Simulation summary

Calculations on orthorhombic dilithium metasilicate (Li2SiO3) (Cmc2_1) (biaxially strained by -2.4% in the (100) plane, cell otherwise fixed) with LDA (remark: without LO-TO splitting) yield a top optical phonon of 1058 cm-1.